When a neutral Te-on-Sc antisite in ScTeS in Cmcm (36-atom cell) is calculated with r²SCAN, the mean outward shift of the defect site's first shell of neighbours is 0.104 Å and the largest shift of a host atom is 0.388 Å.

We ran HSE06 on a nanosheet of ordered GaSe₀.₅S₀.₅ and found that its calculated band gap is 3.1 eV.

We ran r²SCAN on the (110) facet of Cl₆CsV in F4̄3m, cubic (10.6 Å film) and found that its surface energy is 0.1 J/m2.

When a neutral Zn vacancy (VZn) (site 1 of 2) in ordered Mg₀.₄Hg₀.₂Zn₀.₄Se in Cm, monoclinic (30-atom cell) is calculated with optB88-vdW (remark: doubtful: the moment doesn't fit the electron count, so bands are partly filled on this k-mesh), the net spin moment of the cell is 1.555 μB and the largest spin moment on one atom is 0.294 μB.

When a neutral Rh vacancy (VRh) in AuLa₂Rh₃ in R3̄m, rhombohedral (24-atom cell, from the pure elements) is calculated with HSE06 (remark: doubtful: it includes the strain energy of another functional's geometry), the formation energy is 2.1 eV.

We ran HLE16 on the (111) facet of CrH₆Sc₂ in Fm3̄m, cubic (7.5 Å film) and found that its calculated band gap is 0.6 eV.

When the (010) facet of InN₃ScY in Pmmn, orthorhombic (11.8 Å film) is calculated with LDA, the electron affinity is 3.2 eV.

When a neutral Sr vacancy (VSr) (10-fold site) in Cr₂O₈Sr₃ in R3̄m, rhombohedral (26-atom cell, from the pure elements) is calculated with r²SCAN (remark: doubtful), the formation energy is 5.2 eV.

We ran HSE06+D3(BJ) on As replacing Se (AsSe) (site 1 of 5) in ordered NbWS₁.₅Se₂.₅ in Pm, monoclinic (1 in 10) and found that its density of states within about 0.4 eV of the Fermi level is 0.313 states/eV per atom.

When a nanosheet of ordered MoS₁.₂Se₀.₈ in Cm, monoclinic (1 layer) is calculated with HSE06+D3(BJ), the electron affinity is 4.0 eV.

When Sc replacing Nb (ScNb) (8-fold site) in InNb₃Ru₄ in R3̄m, rhombohedral (1 in 12) is calculated with SevenNet-l3i5 (machine-learned potential), the substitution energy is -1.5 eV.

When Te replacing I (TeI) (site 2 of 3) in ClI₂Zr in Amm2, orthorhombic (1 in 16) is calculated with HSE06+D3(BJ), the substitution energy is 1.0 eV.

When GeSb₂Zr₆ in P31m, trigonal is calculated with PBEsol, the density of states within about 0.4 eV of the Fermi level is 0.625 states/eV per atom.

When As substituting for S (4-fold site) in AgBS2 in R3c (1 in 12) is calculated with HSE06, the calculated widest gap near the Fermi level is 2.024 eV and the calculated gap between filled and empty levels is 0.000 eV.

We ran HSE06+D3(BJ) on Cu replacing S (CuS) (site 1 of 3) in HfS₃ in P2₁/m, monoclinic (1 in 24) and found that its calculated widest gap near the Fermi level is 1.249 eV and its calculated gap between filled and empty levels is 0.000 eV. As measured, undoped HfS3 (ZrSe3 type, P21/m) has an optical gap of 2.8 eV (optical absorption).

We ran MACE-MPA-0 (machine-learned potential) on Ge₃La₂O₂Sc₄ in I4/mmm, tetragonal (remark: without LO-TO splitting) and found that its highest zone-center phonon frequency is 339 cm-1.